First-principles data

Compound & Space group & Case & Method & Remark & Result \\
\hline
AuO$_6$Sb$_3$ & P2/m & 15 GPa & WC & - & theoretical band gap 0.43 eV \\
MnPtSe$_4$ & C2/m & - & r2SCAN+rVV10 & - & formation energy -0.54 eV atom⁻¹ \\
AgCu$_3$Zn$_4$ & P4/mmm & -0.75% axial strain in the [001] direction & r2SCAN+D3(BJ) & - & density of states within about 0.2 eV of the Fermi energy 0.227 states/eV per atom \\
B$_4$Ga$_3$N$_4$P$_3$ & R3m & 3 GPa & r2SCAN+rVV10 & - & density of states within about 0.4 eV of the Fermi energy 0.090 states/eV per atom \\
F$_6$KMnRb & F$\bar{4}$3m & parallel spin alignment & r2SCAN meta-GGA & - & largest atomic spin magnetic moment 2.780 μ_B \\
BrClI$_4$Zr$_2$ & Pm & 1.5 GPa & rev-vdW-DF2 & - & density of states within about 0.2 eV of the Fermi energy 0.455 states/eV per atom \\
K2YAsO4 & P2/m & - & HSE06+BSE & - & median energy of optical excitations 6.004 eV \\
LaMnAl6 & P4/mmm & - & DFT-LDA & - & compression modulus 85 GPa \\
HfMoO$_6$Sr$_2$ & Fm$\bar{3}$m & - & rMS-RPBEl & doubtful: a missing or small moment may come from starting with too little spin, or none & formation energy -2.66 eV atom⁻¹ \\
As$_4$Ba$_3$Bi & Immm & - & optB88-vdW & - & minimum optical phonon frequency ω$_{min}$ at the Γ point (imaginary modes negative) 44.96 1/cm \\
In$_3$La$_2$Te$_6$Y & C2/m & - & DFT (PBEsol) & - & shear modulus (VRH average) 19.13 GPa; polycrystalline Young's modulus (Hill) 47.79 GPa; Poisson's ratio ν$_H$ in the Hill approximation 0.249; longitudinal wave velocity of the polycrystalline aggregate 3.090 km/s; isotropic aggregate V$_S$ 1.787 km/s; θ$_D$^el 182.1 K \\
Ag13In3 & Amm2 & - & DFT (PBEsol) & - & formation energy -0.04 eV atom⁻¹ \\
HgIn$_4$Sb$_4$Se & R3m & +0.8% axial strain in the [11$\bar{2}$0] direction & HSE06 hybrid DFT & - & theoretical minimum direct energy gap 0.163 eV \\
VMo2Si3C6 & P3m1 & - & DFT (PBEsol) & - & volume per atom 11.2 A^3/atom \\
MgOSc$_3$ & Cmcm & - & optB86b-vdW & - & density of states within about 0.2 eV of the Fermi energy 0.799 states/eV per atom \\
C$_6$H$_2$B$_2$Cl$_2$Se$_4$ & P$\bar{1}$ & (001) plane strained biaxially by -3% & HSE06+D3(BJ) & - & theoretical minimum direct energy gap 3.841 eV \\